First-principles data

* SnGeSeTe [Pmn21], +3% biaxial strain in the (010) plane, other dimensions held: vdW-DF-C09 hole mass (harmonic mean over directions) 0.299 m_e
* ordered MoSe0.5Te1.5 [Imm2], -1% biaxial strain in the (010) plane: rev-vdW-DF2 volume 24.1 Å³ per atom
* La3Si2 [P4/mbm], at 3 GPa: DFT (LDA) change in volume -4.119 %
* TiWO5 [I4mm], at 9 GPa: r2SCAN+SOC computed band gap 1.21 eV